[harmonic transition-state theory on RPBE//rev-vdW-DF2] the reaction SiH2F* → SiHF* + H* on Si-terminated tetragonal WSi2(112) (remark: the surface itself rearranges): log10 of the reverse rate constant in s⁻¹ at 300 °C, per site at unit coverages = 5.5
[harmonic transition-state theory on rev-vdW-DF2] surface decomposition of CH2N* to HCN* + H* on the Si termination of NbSi2(10-12) (remark: this method missed its lab check on barriers): log10 of the reverse rate constant in s⁻¹ at 300 °C, per site at unit coverages = 2.9
[harmonic transition-state theory on RPBE//rev-vdW-DF2] splitting of Al(CH2CHCH2)I2* into AlI2* + CH2CHCH2* on the mixed aluminum/rhodium-terminated RhAl(110) surface (remark: a pose with a barely broken bond is lower): log10 of the reverse rate constant in s⁻¹ at 300 °C, per site at unit coverages = 5.4
[harmonic transition-state theory on RPBE//rev-vdW-DF2] reaction acac* + HI* → Hacac* + I* on Ru(0001), Hacac: acetylacetone (enol), acac: acetylacetonate: log10 of the reverse rate constant in s⁻¹ at 300 °C, per site at unit coverages = -2.6
[harmonic transition-state theory on RPBE//rev-vdW-DF2] splitting of Ti(HI)NI2* into TiNI2* + HI* on the mixed nitrogen/titanium-terminated TiN(100) surface: log10 of the reverse rate constant in s⁻¹ at 300 °C, per site at unit coverages = 9.6
[harmonic transition-state theory on optB88-vdW//rev-vdW-DF2] SiF2I* -> SiFI* + F* on δ-Ni2Si(100) with Ni termination, in the b < a < c setting (remark: the same calculation in rev-vdW-DF2 missed its lab check on barriers; an adsorbate has partly split): log10 of the reverse rate constant in s⁻¹ at 300 °C, per site at unit coverages = 8.0
[harmonic transition-state theory on optB88-vdW//rev-vdW-DF2] surface decomposition of AlBrI3* to AlI3* + Br* on the Al termination of Al3Ta(110) (remark: the same calculation in rev-vdW-DF2 missed its lab check on barriers): log10 of the reverse rate constant in s⁻¹ at 300 °C, per site at unit coverages = 6.2
[harmonic transition-state theory on rev-vdW-DF2] COH* dissociation into OH* and C* on the Si-terminated PtSi(011) surface (lattice parameters b < a < c) (remark: this method missed its lab check on barriers): log10 of the reverse rate constant in s⁻¹ at 300 °C, per site at unit coverages = -6.4
[harmonic transition-state theory on r2SCAN+rVV10//rev-vdW-DF2] elementary step Al(CH3)2Cl* + TiCl4* → Al(CH3)2Cl2* + TiCl3* on Al-terminated Al3Ti(110) (remark: the same calculation in rev-vdW-DF2 missed its lab check on barriers; may include the slab's own magnetism; close to its periodic image, so may depend on the cell's size): log10 of the reverse rate constant in s⁻¹ at 300 °C, per site at unit coverages = 2.6
[harmonic transition-state theory on rev-vdW-DF2] the reaction Si2H6* + Cl* → SiH3SiH2* + HCl* on Rh(111) precovered with 4.0 Cl per nm², 1.01 nm² cell (remark: this method missed its lab check on clean surfaces' barriers; an adsorbed state may be short-lived; a bond is so stretched that an adsorbate may be little more than its pieces; the path may rise further; only an estimate, as no saddle converged; further bonds break past the saddle): log10 of the reverse rate constant in s⁻¹ at 300 °C, per site at unit coverages = -6.3
[harmonic transition-state theory on r2SCAN+rVV10//rev-vdW-DF2] splitting of adsorbed Ta(NH)I3 into adsorbed TaNI3 and one hydrogen adatom on the nitrogen-terminated (10-11) plane of epsilon-phase TaN (remark: the same calculation in rev-vdW-DF2 missed its lab check on barriers; a reactant or product has no intact minimum; further bonds break past the saddle): log10 of the reverse rate constant in s⁻¹ at 300 °C, per site at unit coverages = -13.5
[harmonic transition-state theory on r2SCAN+rVV10//rev-vdW-DF2] the reaction W(C2H5)F5* → WF5* + C2H5* on W(110) (remark: the same calculation in rev-vdW-DF2 missed its lab check on barriers; only an estimate, as no saddle converged; a reactant or product has no intact minimum): log10 of the reverse rate constant in s⁻¹ at 300 °C, per site at unit coverages = -1.7
[harmonic transition-state theory on RPBE//rev-vdW-DF2] the reaction Ti(N(CH3)2)2Cl2* + Al(C2H5)2* → Ti(N(CH3)2)2Cl* + Al(C2H5)2Cl* on Al-terminated γ-TiAl(110) (remark: a reactant or product has no intact minimum): log10 of the reverse rate constant in s⁻¹ at 300 °C, per site at unit coverages = 5.7
[harmonic transition-state theory on rev-vdW-DF2] CH2C(O)CHCC* dissociation into CH2CCHCC* + O* on ScSi(010) (Sc/Si termination, c < a < b setting) (remark: this method missed its lab check on barriers; the program warned about an electronic state): log10 of the reverse rate constant in s⁻¹ at 300 °C, per site at unit coverages = 0.9
[harmonic transition-state theory on rev-vdW-DF2] Ta(CH3)2Cl* → Ta(CH3)Cl* + CH3* on Si-terminated TaSi2(10-12) (remark: this method missed its lab check on barriers): log10 of the reverse rate constant in s⁻¹ at 300 °C, per site at unit coverages = 2.8
[harmonic transition-state theory on optB88-vdW//rev-vdW-DF2] the reaction Ti(CH3)Cl2* → Ti(CH3)Cl* + Cl* on Si-terminated C54-TiSi2(111) (remark: the same calculation in rev-vdW-DF2 missed its lab check on barriers): log10 of the reverse rate constant in s⁻¹ at 300 °C, per site at unit coverages = 10.9
[harmonic transition-state theory on optB88-vdW//rev-vdW-DF2] the reaction MoOI3* → MoOI2* + I* on Mo(110) precovered with 14.3 Si per nm², 1.12 nm² cell (remark: the same calculation in rev-vdW-DF2 missed its lab check on clean surfaces' barriers; the surface itself rearranges): log10 of the reverse rate constant in s⁻¹ at 300 °C, per site at unit coverages = 9.1
[harmonic transition-state theory on rev-vdW-DF2] reaction Co(tmeda)(C2H5)Cl* → Co(tmeda)(C2H4)Cl* + H* on Al/Co-terminated CoAl(110), tmeda: tetramethylethylenediamine (remark: this method missed its lab check on barriers; a pose with a barely broken bond is lower; the program warned about an electronic state): log10 of the reverse rate constant in s⁻¹ at 300 °C, per site at unit coverages = 0.7
[harmonic transition-state theory on optB88-vdW//rev-vdW-DF2] dissociation of adsorbed IrCl3 into adsorbed IrCl2 and Cl on Ir(111) (remark: the same calculation in rev-vdW-DF2 missed its lab check on barriers; a bond is so stretched that an adsorbate may be little more than its pieces; it probably has a faster way to split): log10 of the reverse rate constant in s⁻¹ at 300 °C, per site at unit coverages = 6.6
[harmonic transition-state theory on optB88-vdW//rev-vdW-DF2] C2 dissociation (C2* → 2 C*) on the Si termination of CoSi2(111) (remark: the same calculation in rev-vdW-DF2 missed its lab check on barriers; the surface itself rearranges; the saddle has no imaginary mode on a rigid slab; the barrier may be too low, as DFT didn't follow the whole path): log10 of the reverse rate constant in s⁻¹ at 300 °C, per site at unit coverages = 7.4
[harmonic transition-state theory on RPBE//rev-vdW-DF2] MoOI4_ads → MoOI3_ads + I_ads on silicon-terminated tetragonal MoSi2(112): log10 of the reverse rate constant in s⁻¹ at 300 °C, per site at unit coverages = 0.0, log10 of the reaction probability per incident gas molecule at 300 °C = 0.0
[harmonic transition-state theory on optB88-vdW//rev-vdW-DF2] splitting of Al(C2H5)3Cl* into Al(C2H5)2Cl* + C2H5* on the mixed aluminum/iridium-terminated IrAl(110) surface (remark: the same calculation in rev-vdW-DF2 missed its lab check on barriers; the barrier may be far too high, as the path may not begin at the reactant's lowest pose; the path may not begin at the reactant's pose; no saddle was found on the path): log10 of the reverse rate constant in s⁻¹ at 300 °C, per site at unit coverages = 1.5
[harmonic transition-state theory on RPBE//rev-vdW-DF2] transfer of one Cl atom from adsorbed cyclo[CH(SiCl3)CHCHCHCH] to the surface, giving cyclo[CH(SiCl2)CHCHCHCH]*, on the silicon-terminated (110) facet of Mo3Si (remark: DFT didn't follow the whole path): log10 of the reverse rate constant in s⁻¹ at 300 °C, per site at unit coverages = 0.9, log10 of the reaction probability per incident gas molecule at 300 °C = -14.6
[harmonic transition-state theory on r2SCAN+rVV10//rev-vdW-DF2] reaction HCl* → Cl* + H* on Al-terminated θ-CuAl2(001) precovered with 9.6 Cl per nm², 1.46 nm² of surface per periodic cell (remark: the same calculation in rev-vdW-DF2 missed its lab check on clean surfaces' barriers; the surface itself rearranges; an adsorbed state may be short-lived; the layer has a lower arrangement that the search missed; may include a further rebuilding of the surface): log10 of the reverse rate constant in s⁻¹ at 300 °C, per site at unit coverages = -0.4